First-principles data

compound, space group, system, theory, remark, result
La3O12ThTi2V2, "P1, No. 1", -, r2SCAN, -, largest atomic magnetic moment 1.96 μ_B; saturation magnetization 0.00 T; ferromagnetic stabilization energy relative to the lowest competing magnetic order -4 meV per magnetic atom
O7Si2Tl6, "P-3, No. 147", (10-10) facet, r2SCAN, -, surface energy γ 0.18 J m⁻²
GeNi2Si, "Pmn21, No. 31", H(i), r2SCAN, -, E_b of one added H atom -1.00 eV; ΔV_rel(H_i) 3.2 Å³; ΔM_tot of the cell on adding one H atom 0.00 μ_B
O8PPb3V, "R3m, No. 160", gap: HSE06, the Bethe-Salpeter equation (on r²SCAN's bands), -, BSE-calculated electron–hole binding energy of the lowest-lying spin-singlet exciton 0.891 eV; splitting between the lowest singlet and the lowest bright exciton 51 meV; energy spacing from the lowest singlet exciton (S_1) to the first nondark one 51 meV; total oscillator strength of the lowest bright exciton 0.64 per nm³; lowest bright exciton oscillator strength for optimally polarised light 1.0 per nm³; singlet–triplet energy gap ΔE_ST 286.2 meV
Ba7BiCu4Ir4O24, "P1, No. 1", -, HSE06, the magnetic order is undecided, magnetic moment 0.03 μB per atom
Ge2MoO6, "Pbcn, No. 60", -, r²SCAN+U, -, cell volume per atom 9.9 Å³ per atom
C12CuTa12Ti12, "Pm, No. 6", ISPIN = 1, r2SCAN, -, E_form -0.63 eV atom⁻¹
Ba5Ge2N6, "C2/m, No. 12", -, r²SCAN+rVV10, -, magnetic moment 0.00 μB per atom
BiLa2, "I4/mmm, No. 139", (1 1 2) facet, r²SCAN+rVV10, -, surface energy γ 0.87 J m⁻²
CsF8Ga4H3O4, "Cm, No. 8", -, r2SCAN, no self-trapped carrier was found, electron self-trapping energy 0.00 eV
Au2Rh2Sc3, "I4/mmm, No. 139", (0 0 1) facet, r2SCAN, -, surface energy γ 1.25 J m⁻²
calcium metagermanate wollastonite, "P-1, No. 2", -, HSE06, -, computed electronic band gap 5.42 eV